First-principles data

gaseous In(NCO)2⁺, singlet, cation of: bis(isocyanato)indium / ωB97X-D3(BJ) / ZPVE: 0.728 eV / min. harmonic vib. freq.: 26 cm-1 / maximum harmonic wavenumber ν̃_max: 2378 cm-1
gaseous InMe2(OCH2CF3), name: dimethyl(2,2,2-trifluoroethoxo)indium / ωB97X-D3(BJ) / ZPVE: 3.233 eV
gaseous Sn(NMe2)2, name: bis(dimethylamido)tin / ωB97X-D3(BJ) / ZPVE: 4.470 eV
gaseous GaBr3(PMe3)⁺, doublet, cation of: tribromo(trimethylphosphine)gallium / ωB97X-D3(BJ) / ZPVE: 3.186 eV
gaseous MoCl2(OMe), name: dichloro(methoxo)molybdenum / ωB97X-D3(BJ) / ZPVE: 1.204 eV / min. harmonic vib. freq.: 69 cm-1 / maximum harmonic wavenumber ν̃_max: 3149 cm-1
gaseous TeH(NCO)⁻, doublet, anion of: hydrido(isocyanato)tellurium / ωB97X-D3(BJ) / ZPVE: 0.483 eV / min. harmonic vib. freq.: 54 cm-1 / maximum harmonic wavenumber ν̃_max: 2209 cm-1
gaseous IrOBr3, name: tribromooxoiridium / ωB97X-D3(BJ) / ZPVE: 0.159 eV / min. harmonic vib. freq.: 54 cm-1 / maximum harmonic wavenumber ν̃_max: 1036 cm-1
gaseous Mo(C2H4)(CO)3⁺, doublet, cation of: tricarbonyl(ethylene)molybdenum / ωB97X-D3(BJ) / ZPVE: 2.135 eV
gaseous InF(NH2)2, name: diamidofluoroindium / ωB97X-D3(BJ) / ZPVE: 1.416 eV / min. harmonic vib. freq.: 111 cm-1 / maximum harmonic wavenumber ν̃_max: 3687 cm-1
gaseous TiOI2⁺, doublet, rearranged, cation of: diiodooxotitanium / ωB97X-D3(BJ) / ZPVE: 0.133 eV
gaseous CH2FCHF⁺, singlet, cation of: 1,2-difluoroethyl radical / ωB97X-D3(BJ) / ZPVE: 1.307 eV / min. harmonic vib. freq.: 218 cm-1 / maximum harmonic wavenumber ν̃_max: 3147 cm-1
gaseous Ti(NEtMe)3, name: tris(ethylmethylamido)titanium / ωB97X-D3(BJ) / ZPVE: 9.025 eV
gaseous BBrI, name: bromoiodoboron / ωB97X-D3(BJ) / ZPVE: 0.093 eV
gaseous YCl2(OMe)⁺, doublet, cation of: dichloro(methoxo)yttrium / ωB97X-D3(BJ) / ZPVE: 1.092 eV / min. harmonic vib. freq.: 30 cm-1 / maximum harmonic wavenumber ν̃_max: 3120 cm-1
gaseous CoCl2(AsH3)⁺, quintet, cation of: (arsine)dichlorocobalt / ωB97X-D3(BJ) (remark: a ground state's spin is unsure) / ZPVE: 0.756 eV / maximum harmonic wavenumber ν̃_max: 2396 cm-1
gaseous ReBr2⁺, quintet, cation of: rhenium dibromide / ωB97X-D3(BJ) / ZPVE: 0.044 eV
gaseous NbF2Cl2⁺, singlet, cation of: dichlorodifluoroniobium / ωB97X-D3(BJ) / ZPVE: 0.216 eV / min. harmonic vib. freq.: 135 cm-1 / maximum harmonic wavenumber ν̃_max: 815 cm-1
gaseous SiMe4, name: tetramethylsilane / ωB97X-D3(BJ) / ZPVE: 4.030 eV
gaseous SiH3(tBu)⁺, doublet, cation of: (tert-butyl)silane / ωB97X-D3(BJ) / ZPVE: 3.938 eV
gaseous SiMe2(OEt)2⁺, doublet, cation of: diethoxydimethylsilane / ωB97X-D3(BJ) / ZPVE: 5.872 eV
gaseous RhCp(CO)(PF3)⁺, doublet, cation of: carbonyl(cyclopentadienyl)(trifluorophosphine)rhodium / ωB97X-D3(BJ) / ZPVE: 2.860 eV
gaseous C2H5Cl, name: chloroethane / ωB97X-D3(BJ) / ZPVE: 1.828 eV / min. harmonic vib. freq.: 260 cm-1 / maximum harmonic wavenumber ν̃_max: 3176 cm-1
gaseous SnEtCl2, name: dichloro(ethyl)tin / ωB97X-D3(BJ) / ZPVE: 1.837 eV
gaseous AlMe, name: methylaluminium / ωB97X-D3(BJ) / ZPVE: 0.916 eV / min. harmonic vib. freq.: 452 cm-1 / maximum harmonic wavenumber ν̃_max: 3093 cm-1